According to PBE, DyPd2B in P6222 has a theoretical density of 9.80 g/cc, an energy relative to competing phases of 78 meV per atom and an electronic density of states at the Fermi level N(E_F) of 0.23 per eV per atom.

At the r²SCAN level, Sr3TlSn3Bi in Pm shows a net magnetic moment μ of 0.00 μ_B/atom.